Calculations on a substrate-free film of 10 cation layers cut parallel to (001) from crystalline TiO₂ of the α-PbO₂ structure type (Pbcn) (indexed on a 4.5 × 5.5 × 4.9 Å cell, bare) with r²SCAN+rVV10 (remark: not checked against measurements; these methods wrongly put other TiO2 phases below rutile) yield an excess energy over the rutile-type (P42/mnm) bulk crystal of 215.0 meV per cation and an energy of the bulk counterpart above bulk rutile (P42/mnm) of -26.6 meV per cation.